With ωB97X-D3(BJ), we obtain for the reaction of TaClF4 with HCl to form TaCl2F3 and HF in the gas phase a d(Ta-F) for the reacting bond of reactant 1 of 1.85 Å, a Mayer bond order of the reacting Ta-F bond in the first reactant of 1.08, a Hirshfeld charge of Ta in the first reactant of 0.93 e, a length of the reacting H–Cl bond in the second reactant of 1.28 Å and a Mayer bond order of the second reactant's reacting hydrogen–chlorine bond of 0.99.
With DFT-HSE06, we obtain for a complex of Be at the Al position and C at the N position in wurtzite aluminium nitride [P6_3mc, No. 186] (charge -1, spin 1/2, about C3v symmetry, nucleus: Be with 3 N at 1.77 Å, part of the defect, 2.2 Å from the atom with the most spin) a ⁹Be hyperfine tensor principal value of least absolute size of -0.03 MHz, a ⁹Be hyperfine eigenvalue with the intermediate magnitude of -0.03 MHz and a principal ⁹Be hyperfine coupling largest in magnitude of -6.75 MHz.
With one-shot HSE06 on r2SCAN+rVV10 orbitals and geometries, we obtain for a free-standing (111) film of 6 cation layers cut from polar orthorhombic (Pca21) HfO2 (polar axis c, 1×2 cell, with 2 × (OH⁻ added on the positive face and H⁺ added on the negative face), doped with 2 Y for Hf and 1 O vacancy per 90 Å² cell, dopants in the outermost cation layer at the polarization's negative face) (remark: not checked against measurements) an E_sol (from bixbyite Y2O3, releasing m-HfO2) of -0.684 eV per Y.
Calculations on a bilayer of PtSSe (S-Pt-Se from the bottom) on PtS2 midway between AbC AcB and AbC BaC stacking (sites lettered from the bottom, anions in capitals, strained to a common lattice) with optB86b-vdW (remark: not checked against measurements) yield an out-of-plane potential difference (top minus bottom, in vacuum) of 694.9 mV.
Calculations on gaseous InCl2(NEt2) (name: dichloro(diethylamido)indium) with G0W0@ωB97X-D3(BJ)//ωB97X-D3(BJ) (remark: not checked against measurements) yield an ionisation energy of occupied level 14, counted from the highest, degenerate levels grouped of 20.9 eV, an ionisation energy of occupied level 15, counted from the highest, degenerate levels grouped of 23.1 eV, an ionisation energy of occupied level 16, counted from the highest, degenerate levels grouped of 23.7 eV, an ionisation energy of occupied level 17, counted from the highest, degenerate levels grouped of 24.3 eV, an ionisation energy of occupied level 18, counted from the highest, degenerate levels grouped of 24.8 eV and an ionisation energy of occupied level 19, counted from the highest, degenerate levels grouped of 25.4 eV.
Calculations on a regular Si-Si bond with an added O atom near the SiO2/Si(001) interface (a-SiO2 side of interface 2, d = 0.2 Å) with HISS (remark: one site in one model; not checked against measurements) yield an oxygen binding energy (positive when bound, relative to the free atom) for a charge-conserving reaction at q = 0 of 6.90 eV, a binding energy referenced to a single O atom in vacuum (p-type limit with EF at the Si VBM, positive for exothermic binding) of 6.90 eV, a binding energy Eb with respect to a free O atom (EF at Si mid-gap, Eb > 0 if bound) of 6.90 eV and a binding energy referenced to a single O atom in vacuum (n-type limit with EF at the Si CBM, positive for exothermic binding) of 6.90 eV.
Calculations on substitutional Ga on an Hf site near the amorphous HfO2/amorphous InGaZn4O7 interface (1.0 Å from interface 1 in a-HfO2, coordinated by 7 O) with DFT-HSE06 (remark: one site in one model; includes a wider rearrangement of the stack; involves a charge at which the stack's own anions bond to each other; not converged with the cell's size; this method missed its lab check) yield an ε(+1/-1) − E_VBM, a-InGaZn4O7 of 1.45 eV, a trap level (+1/-1) below EC of a-InGaZn4O7 of 1.02 eV, an ε(+1/-1) − E_VBM, a-HfO2 of 1.18 eV and a trap level (+1/-1) below EC of a-HfO2 of 4.37 eV.
Calculations on a complex of P at the Si position and P at the Si position in sinoite (disilicon dinitride oxide) (charge -1, spin 1/2, about C1 symmetry, nucleus: Si with 1 O at 1.62 Å and 3 N at 1.71 to 1.74 Å, 2.63 Å from the atom with the most spin) with PBEsol on HSE06 geometries (remark: this charge is never the stable one) yield a N↑ − N↓ in the atom's Voronoi cell of 0.021 electrons.